Simulation summary

Compound  Functional  Remark  Grain boundary energy per unit area [J/m^2]
(41$\bar{5}$3) twin boundary of TaN in its WC-type structure  RPBE  not checked against measurements; a lower structure may exist  2.585
hcp Ti (20$\bar{2}$5)[1$\bar{2}$10] symmetric tilt grain boundary  RPBE  the same calculation in r2SCAN missed its lab check; may depend on the cell's size  0.597